Task: estimate the MACE-MPA-0+D3(BJ) (machine-learned potential) result for HgPtCl6 (mercury platinum chloride) in C2/m, monoclinic (-1.5% uniaxial deformation along [001]) (remark: without LO-TO splitting).
Answer: highest phonon wavenumber at q = 0 (without LO–TO splitting) 336 cm^-1